- In2TeSe, sheet: PET-OMAD-S+D3(BJ) (machine-learned potential) formation energy -0.2 eV/atom